LC-ωPBE run on near-interface Si dangling bond with three C neighbours in SiO2 on the polar 4H-SiC surfaces, 0.8 Å into the 4H-SiC from interface 1, the Si face, (0001), of 4H-SiC against SiO2, total charge 0, reaction: Si• + H2S → Si-SH + H (remark: one path at one site in one model; more than one step, with one saddle converged; not checked against measurements) finished: ETS − E(DB⁰) − E(H2S, gas) = 2.52 eV